DFT results

At the r²SCAN shifted to the HSE06 gap+SOC level, CsH2I (Pmmn, #59) shows a refractive index at 589 nm (along a) of 1.71, a refractive index at 589 nm (along b) of 1.76 and a refractive index at 589 nm (along c) of 1.72. At the HSE06 level, RbK(O2)2 (C2/m) shows a sizes of the largest moments within atomic spheres (O) of 0.32 μB. According to r²SCAN, TiPd2Zn2In (P-3m1, #164) has an electrons per atom (filled shells, In 5s) of 1.3, a band centre from the Fermi level (filled shells, In 5s) of -6.10 eV, an electrons per atom (filled shells, In 5p) of 2.8 and a band centre from the Fermi level (filled shells, In 5p) of -3.11 eV. At the r²SCAN shifted to the HSE06 gap level, KCeF5 (Immm, #71) shows a refractive index at long wavelengths of 1.41, an electronic permittivity of 1.99, a refractive index at 589 nm of 1.42, a birefringence at long wavelengths of 0.077, a birefringence at 589 nm of 0.083 and a Abbe number of 45.